When C15 TaV2 (Fd-3m) is calculated with MACE-MPA-0 (machine-learned potential), the K0 is 216 GPa. In experiments on it, the bulk modulus is 194 GPa (C15, 298 K).

When In4GaN2As3 (No. 8) is calculated with PET-OMAD-S (machine-learned potential), the K0 is 69 GPa.